{"compound": "intermetallic Y2RuCo", "system": "(110) thin film, about 7 Å thick, with Cu for the outermost Co", "method": "GGA-PBEsol", "work function φ [eV]": 3.72}
{"compound": "zinc tin selenide Zn2SnSe4", "space_group": "No. 82", "system": "Sn-site Pb, 1 in 5", "method": "GGA-PBEsol", "substitution energy [eV]": 0.85}